{"compound": "barium cadmium antimonide Ba2CdSb2", "space_group": "Cmc2_1, no. 36", "system": "neutral point defect V_Ba (7-fold site), 30-atom supercell, referenced to the pure elements", "method": "r²SCAN+rVV10", "E_form [eV]": 4.50}
{"compound": "Mg14YMn intermetallic", "space_group": "P-6m2, no. 187", "system": "point defect Li_Mg (next to 12 Mg), 1-in-42 replacement", "method": "WC", "density of electronic states g(E) within roughly 0.4 eV on either side of the Fermi level [states/eV per atom]": 0.550, "spin polarisation near the Fermi level [%]": -17.12, "total magnetization of the cell [μ_B]": 13.07, "maximum spin magnetic moment on a single atom [μ_B]": 4.092}
{"compound": "GaAlBP3", "space_group": "P3m1, no. 156", "system": "point defect S_P (next to 1 B), 1-in-27 replacement", "method": "mBEEF", "calculated width of the largest electronic gap close to E_F [eV]": 1.461, "calculated highest occupied to lowest unoccupied eigenvalue gap [eV]": 0.000}
{"compound": "Sc4InAl2N7", "space_group": "Cm", "system": "neutral Sc vacancy (site 4 of 4), 42-atom cell", "method": "OFR2", "maximum spin magnetic moment on a single atom [μ_B]": 0.344}
{"compound": "RuCoNi2 intermetallic", "space_group": "P-6m2, no. 187", "system": "(11-20) facet, 6.4 Å thick film", "method": "DFT (PBEsol)", "net magnetic moment μ [μB per atom]": 0.80}
{"compound": "Pt5AlSn intermetallic", "space_group": "P4/mmm, no. 123", "system": "neutral point defect Sn_Pt (12-fold site), 28-atom supercell, referenced to the pure elements", "method": "PET-OMat-S (machine-learned potential)", "E_form [eV]": 0.39}
{"compound": "ordered Hf0.5Zr0.5S0.75Se1.25", "space_group": "P1, no. 1", "system": "point defect As_Se (site 4 of 5), 1-in-10 replacement", "method": "MACE-MPA-0+D3(BJ) (machine-learned potential)", "substitution energy E_sub [eV]": 1.85}
{"compound": "Ca5Zn4Ge", "space_group": "P4/mmm", "system": "(110) surface, 7.6 Å film", "method": "DFT (r2SCAN)", "density of electronic states g(E) within roughly 0.2 eV on either side of the Fermi level [states/eV per atom]": 0.687}